Relaxed structures from a DFT study of these cases, among others:
- a bilayer of GaSe-type Ga2SeTe (Se-Ga-Ga-Te from the bottom) on ZrSe2 in AbC AccA stacking; sites lettered from the bottom, anions in capitals, strained to a common lattice
- a bilayer of GaSe-type Ga2SeTe (Se-Ga-Ga-Te from the bottom) on ZrSe2 in AbC BaaB stacking; sites lettered from the bottom, anions in capitals, strained to a common lattice
- a bilayer of GaSe-type Ga2SeTe (Se-Ga-Ga-Te from the bottom) on ZrSe2 midway between AbC AccA and AbC BaaB stacking; sites lettered from the bottom, anions in capitals, strained to a common lattice
- a bilayer of GaSe-type Ga2SeTe (Se-Ga-Ga-Te from the bottom) on ZrSe2 in AbC CbbC stacking; sites lettered from the bottom, anions in capitals, strained to a common lattice
- a bilayer of GaSe-type Ga2SeTe (Se-Ga-Ga-Te from the bottom) on ZrSe2 sliding from AbC AccA to AbC BaaB stacking; sites lettered from the bottom, anions in capitals, strained to a common lattice
- a bilayer of GaSe-type Ga2SeTe (Se-Ga-Ga-Te from the bottom) on ZrSe2 with its upper layer shifted 1/6 of the cell's long diagonal from AbC CbbC stacking; sites lettered from the bottom, anions in capitals, strained to a common lattice
- a bilayer of GaSe-type Ga2SeTe (Se-Ga-Ga-Te from the bottom) on ZrSe2 with its upper layer shifted 5/12 of the cell's long diagonal from AbC CbbC stacking; sites lettered from the bottom, anions in capitals, strained to a common lattice
- a bilayer of GaSe-type Ga2SeTe (Se-Ga-Ga-Te from the bottom) on ZrSe2 with its upper layer shifted 7/12 of the cell's long diagonal from AbC CbbC stacking; sites lettered from the bottom, anions in capitals, strained to a common lattice

They can include metastable forms, forms that only their symmetry keeps from distorting, and reference structures, such as a clean host or a free molecule. Many lattices were held, and may come from another functional.

A free-standing sheet (2 Ga, 3 Se, 1 Te and 1 Zr atoms), relaxed in r2SCAN+rVV10:
7
Lattice="3.3377 -1.927 0 3.3377 1.927 0 0 0 26" pbc="T T F"
Se 0 0 7.096
Zr 2.225 0 8.637
Se 4.45 0 10.176
Se 4.45 0 13.991
Ga 2.225 0 15.11
Ga 2.225 0 17.536
Te 4.45 0 18.893

A free-standing sheet (2 Ga, 3 Se, 1 Te and 1 Zr atoms), relaxed in r2SCAN+rVV10 with the layers' lateral shift held:
7
Lattice="3.3377 -1.927 0 3.3377 1.927 0 0 0 26" pbc="T T F"
Se 0.001 0 7.241
Zr 2.229 0 8.781
Se 4.446 0 10.321
Se 5.58 0 13.862
Ga 3.351 0 14.98
Ga 3.323 0 17.406
Te 5.548 0 18.763

A free-standing sheet (2 Ga, 3 Se, 1 Te and 1 Zr atoms), relaxed in r2SCAN+rVV10:
7
Lattice="3.3377 -1.927 0 3.3377 1.927 0 0 0 26" pbc="T T F"
Se 0 0 7.407
Zr 2.225 0 8.947
Se 4.45 0 10.488
Se 0 0 13.667
Ga 4.45 0 14.785
Ga 4.45 0 17.211
Te 0 0 18.568

A free-standing sheet (2 Ga, 3 Se, 1 Te and 1 Zr atoms), relaxed in r2SCAN+rVV10 with the layers' lateral shift held:
7
Lattice="3.3377 -1.927 0 3.3377 1.927 0 0 0 26" pbc="T T F"
Se 6.674 0 7.38
Zr 2.224 0 8.92
Se 4.452 0 10.461
Se 0.547 0 13.706
Ga 4.998 0 14.824
Ga 5.016 0 17.25
Te 0.565 0 18.607

A free-standing sheet (2 Ga, 3 Se, 1 Te and 1 Zr atoms), relaxed in r2SCAN+rVV10 with the layers' lateral shift held:
7
Lattice="3.3377 -1.927 0 3.3377 1.927 0 0 0 26" pbc="T T F"
Se -0.001 0 7.346
Zr 2.225 0 8.886
Se 4.451 0 10.427
Se 1.11 0 13.738
Ga 5.559 0 14.856
Ga 5.566 0 17.282
Te 1.116 0 18.639

A free-standing sheet (2 Ga, 3 Se, 1 Te and 1 Zr atoms), relaxed in r2SCAN+rVV10 with the layers' lateral shift held:
7
Lattice="3.3377 -1.927 0 3.3377 1.927 0 0 0 26" pbc="T T F"
Se 0 0 7.356
Zr 2.227 0 8.896
Se 4.449 0 10.437
Se 1.673 0 13.724
Ga 6.12 0 14.842
Ga 6.117 0 17.268
Te 1.667 0 18.625

A free-standing sheet (2 Ga, 3 Se, 1 Te and 1 Zr atoms), relaxed in r2SCAN+rVV10:
7
Lattice="3.3377 -1.927 0 3.3377 1.927 0 0 0 26" pbc="T T F"
Se 0 0 7.374
Zr 2.225 0 8.913
Se 4.45 0 10.455
Se 2.225 0 13.693
Ga 0 0 14.81
Ga 0 0 17.236
Te 2.225 0 18.593

A free-standing sheet (2 Ga, 3 Se, 1 Te and 1 Zr atoms), relaxed in r2SCAN+rVV10 with the layers' lateral shift held:
7
Lattice="3.3377 -1.927 0 3.3377 1.927 0 0 0 26" pbc="T T F"
Se 0 0 7.232
Zr 2.221 0 8.772
Se 4.454 0 10.312
Se 3.323 0 13.869
Ga 1.104 0 14.987
Ga 1.125 0 17.413
Te 3.349 0 18.77

A free-standing sheet (2 Ga, 3 Se, 1 Te and 1 Zr atoms), relaxed in rev-vdW-DF2:
7
Lattice="3.3391 -1.9278 0 3.3391 1.9278 0 0 0 26" pbc="T T F"
Se 0 0 7.1
Zr 2.226 0 8.651
Se 4.452 0 10.201
Se 4.452 0 13.915
Ga 2.226 0 15.07
Ga 2.226 0 17.515
Te 4.452 0 18.904

A free-standing sheet (2 Ga, 3 Se, 1 Te and 1 Zr atoms), relaxed in rev-vdW-DF2 with the layers' lateral shift held:
7
Lattice="3.3391 -1.9278 0 3.3391 1.9278 0 0 0 26" pbc="T T F"
Se 0 0 7.235
Zr 2.23 0 8.786
Se 4.448 0 10.337
Se 5.582 0 13.793
Ga 3.351 0 14.947
Ga 3.325 0 17.392
Te 5.551 0 18.781

A free-standing sheet (2 Ga, 3 Se, 1 Te and 1 Zr atoms), relaxed in rev-vdW-DF2:
7
Lattice="3.3391 -1.9278 0 3.3391 1.9278 0 0 0 26" pbc="T T F"
Se 0 0 7.398
Zr 2.226 0 8.948
Se 4.452 0 10.502
Se 0 0 13.6
Ga 4.452 0 14.754
Ga 4.452 0 17.199
Te 0 0 18.588

A free-standing sheet (2 Ga, 3 Se, 1 Te and 1 Zr atoms), relaxed in rev-vdW-DF2 with the layers' lateral shift held:
7
Lattice="3.3391 -1.9278 0 3.3391 1.9278 0 0 0 26" pbc="T T F"
Se 6.677 0 7.374
Zr 2.226 0 8.925
Se 4.453 0 10.478
Se 0.547 0 13.636
Ga 5 0 14.791
Ga 5.017 0 17.235
Te 0.566 0 18.625

A free-standing sheet (2 Ga, 3 Se, 1 Te and 1 Zr atoms), relaxed in rev-vdW-DF2 with the layers' lateral shift held:
7
Lattice="3.3391 -1.9278 0 3.3391 1.9278 0 0 0 26" pbc="T T F"
Se 0 0 7.34
Zr 2.227 0 8.891
Se 4.452 0 10.444
Se 1.109 0 13.668
Ga 5.56 0 14.822
Ga 5.57 0 17.267
Te 1.118 0 18.657

A free-standing sheet (2 Ga, 3 Se, 1 Te and 1 Zr atoms), relaxed in rev-vdW-DF2 with the layers' lateral shift held:
7
Lattice="3.3391 -1.9278 0 3.3391 1.9278 0 0 0 26" pbc="T T F"
Se 0 0 7.348
Zr 2.228 0 8.898
Se 4.45 0 10.452
Se 1.673 0 13.657
Ga 6.122 0 14.81
Ga 6.12 0 17.255
Te 1.667 0 18.646

A free-standing sheet (2 Ga, 3 Se, 1 Te and 1 Zr atoms), relaxed in rev-vdW-DF2:
7
Lattice="3.3391 -1.9278 0 3.3391 1.9278 0 0 0 26" pbc="T T F"
Se 0 0 7.372
Zr 2.226 0 8.92
Se 4.452 0 10.476
Se 2.226 0 13.621
Ga 0 0 14.773
Ga 0 0 17.218
Te 2.226 0 18.61

A free-standing sheet (2 Ga, 3 Se, 1 Te and 1 Zr atoms), relaxed in rev-vdW-DF2 with the layers' lateral shift held:
7
Lattice="3.3391 -1.9278 0 3.3391 1.9278 0 0 0 26" pbc="T T F"
Se 0 0 7.228
Zr 2.222 0 8.779
Se 4.456 0 10.33
Se 3.326 0 13.798
Ga 1.105 0 14.953
Ga 1.124 0 17.398
Te 3.35 0 18.787

A free-standing sheet (2 Ga, 3 Se, 1 Te and 1 Zr atoms), relaxed in optB86b-vdW:
7
Lattice="3.3326 -1.9241 0 3.3326 1.9241 0 0 0 26" pbc="T T F"
Se 0 0 7.101
Zr 2.222 0 8.656
Se 4.444 0 10.209
Se 4.444 0 13.917
Ga 2.222 0 15.073
Ga 2.222 0 17.513
Te 4.444 0 18.904

A free-standing sheet (2 Ga, 3 Se, 1 Te and 1 Zr atoms), relaxed in optB86b-vdW with the layers' lateral shift held:
7
Lattice="3.3326 -1.9241 0 3.3326 1.9241 0 0 0 26" pbc="T T F"
Se 0 0 7.235
Zr 2.225 0 8.789
Se 4.439 0 10.344
Se 5.572 0 13.795
Ga 3.346 0 14.951
Ga 3.317 0 17.391
Te 5.539 0 18.782

A free-standing sheet (2 Ga, 3 Se, 1 Te and 1 Zr atoms), relaxed in optB86b-vdW:
7
Lattice="3.3326 -1.9241 0 3.3326 1.9241 0 0 0 26" pbc="T T F"
Se 0 0 7.396
Zr 2.222 0 8.95
Se 4.444 0 10.507
Se 0 0 13.604
Ga 4.444 0 14.759
Ga 4.444 0 17.199
Te 0 0 18.591

A free-standing sheet (2 Ga, 3 Se, 1 Te and 1 Zr atoms), relaxed in optB86b-vdW with the layers' lateral shift held:
7
Lattice="3.3326 -1.9241 0 3.3326 1.9241 0 0 0 26" pbc="T T F"
Se 6.664 0 7.371
Zr 2.221 0 8.925
Se 4.445 0 10.481
Se 0.546 0 13.642
Ga 4.991 0 14.797
Ga 5.008 0 17.237
Te 0.565 0 18.628

A free-standing sheet (2 Ga, 3 Se, 1 Te and 1 Zr atoms), relaxed in optB86b-vdW with the layers' lateral shift held:
7
Lattice="3.3326 -1.9241 0 3.3326 1.9241 0 0 0 26" pbc="T T F"
Se 0 0 7.338
Zr 2.222 0 8.892
Se 4.443 0 10.449
Se 1.107 0 13.672
Ga 5.549 0 14.827
Ga 5.559 0 17.268
Te 1.115 0 18.66

A free-standing sheet (2 Ga, 3 Se, 1 Te and 1 Zr atoms), relaxed in optB86b-vdW with the layers' lateral shift held:
7
Lattice="3.3326 -1.9241 0 3.3326 1.9241 0 0 0 26" pbc="T T F"
Se 0 0 7.346
Zr 2.224 0 8.898
Se 4.442 0 10.456
Se 1.67 0 13.661
Ga 6.111 0 14.815
Ga 6.108 0 17.256
Te 1.664 0 18.649

A free-standing sheet (2 Ga, 3 Se, 1 Te and 1 Zr atoms), relaxed in optB86b-vdW:
7
Lattice="3.3326 -1.9241 0 3.3326 1.9241 0 0 0 26" pbc="T T F"
Se 0 0 7.368
Zr 2.222 0 8.92
Se 4.444 0 10.479
Se 2.222 0 13.627
Ga 0 0 14.779
Ga 0 0 17.22
Te 2.222 0 18.614

A free-standing sheet (2 Ga, 3 Se, 1 Te and 1 Zr atoms), relaxed in optB86b-vdW with the layers' lateral shift held:
7
Lattice="3.3326 -1.9241 0 3.3326 1.9241 0 0 0 26" pbc="T T F"
Se 0 0 7.228
Zr 2.217 0 8.782
Se 4.448 0 10.336
Se 3.318 0 13.801
Ga 1.102 0 14.957
Ga 1.122 0 17.397
Te 3.344 0 18.788

A free-standing sheet (2 Ga, 3 Se, 1 Te and 1 Zr atoms), relaxed in LDA:
7
Lattice="3.2813 -1.8945 0 3.2813 1.8945 0 0 0 26" pbc="T T F"
Se 0 0 7.219
Zr 2.188 0 8.756
Se 4.375 0 10.293
Se 4.375 0 13.902
Ga 2.188 0 15.035
Ga 2.188 0 17.432
Te 4.375 0 18.801

A free-standing sheet (2 Ga, 3 Se, 1 Te and 1 Zr atoms), relaxed in LDA with the layers' lateral shift held:
7
Lattice="3.2813 -1.8945 0 3.2813 1.8945 0 0 0 26" pbc="T T F"
Se 0 0 7.36
Zr 2.19 0 8.897
Se 4.372 0 10.436
Se 5.483 0 13.775
Ga 3.292 0 14.907
Ga 3.269 0 17.304
Te 5.456 0 18.674

A free-standing sheet (2 Ga, 3 Se, 1 Te and 1 Zr atoms), relaxed in LDA:
7
Lattice="3.2813 -1.8945 0 3.2813 1.8945 0 0 0 26" pbc="T T F"
Se 0 0 7.541
Zr 2.188 0 9.077
Se 4.375 0 10.622
Se 0 0 13.57
Ga 4.375 0 14.701
Ga 4.375 0 17.099
Te 0 0 18.473

A free-standing sheet (2 Ga, 3 Se, 1 Te and 1 Zr atoms), relaxed in LDA with the layers' lateral shift held:
7
Lattice="3.2813 -1.8945 0 3.2813 1.8945 0 0 0 26" pbc="T T F"
Se 6.562 0 7.511
Zr 2.187 0 9.047
Se 4.376 0 10.592
Se 0.536 0 13.611
Ga 4.912 0 14.742
Ga 4.932 0 17.14
Te 0.557 0 18.513

A free-standing sheet (2 Ga, 3 Se, 1 Te and 1 Zr atoms), relaxed in LDA with the layers' lateral shift held:
7
Lattice="3.2813 -1.8945 0 3.2813 1.8945 0 0 0 26" pbc="T T F"
Se 0 0 7.473
Zr 2.188 0 9.008
Se 4.375 0 10.553
Se 1.089 0 13.645
Ga 5.462 0 14.777
Ga 5.475 0 17.174
Te 1.1 0 18.548

A free-standing sheet (2 Ga, 3 Se, 1 Te and 1 Zr atoms), relaxed in LDA with the layers' lateral shift held:
7
Lattice="3.2813 -1.8945 0 3.2813 1.8945 0 0 0 26" pbc="T T F"
Se 0 0 7.484
Zr 2.189 0 9.017
Se 4.373 0 10.563
Se 1.643 0 13.633
Ga 6.015 0 14.762
Ga 6.015 0 17.16
Te 1.64 0 18.536

A free-standing sheet (2 Ga, 3 Se, 1 Te and 1 Zr atoms), relaxed in LDA:
7
Lattice="3.2813 -1.8945 0 3.2813 1.8945 0 0 0 26" pbc="T T F"
Se 0 0 7.501
Zr 2.188 0 9.034
Se 4.375 0 10.582
Se 2.188 0 13.601
Ga 0 0 14.73
Ga 0 0 17.128
Te 2.188 0 18.506

A free-standing sheet (2 Ga, 3 Se, 1 Te and 1 Zr atoms), relaxed in LDA with the layers' lateral shift held:
7
Lattice="3.2813 -1.8945 0 3.2813 1.8945 0 0 0 26" pbc="T T F"
Se 0.001 0 7.346
Zr 2.184 0 8.883
Se 4.378 0 10.422
Se 3.272 0 13.785
Ga 1.088 0 14.917
Ga 1.101 0 17.315
Te 3.289 0 18.686

A free-standing sheet (2 Ga, 3 Se, 1 Te and 1 Zr atoms), relaxed in r2SCAN+rVV10 with the layers' lateral shift held:
7
Lattice="3.3377 -1.927 0 3.3377 1.927 0 0 0 26" pbc="T T F"
Se 3.337 1.925 7.296
Zr 2.225 -0.002 8.836
Se 4.45 0.004 10.376
Se 1.11 0.468 13.789
Ga 5.558 0.473 14.906
Ga 5.567 0.493 17.332
Te 1.117 0.493 18.69
